r2SCAN+rVV10 gives Bi2TeS5 (Pmmn) a net magnetic moment μ of 0.00 μB/atom.